Bi2CdS4 (I-42d) was studied in revPBE, where its hole effective mass (harmonic mean over directions) equals 0.703 m₀.
TiRuO3 (R3c) (+1% uniaxial strain along [0001]) was studied in DFT (r2SCAN), where its volume per atom equals 10.3 Å³ per atom.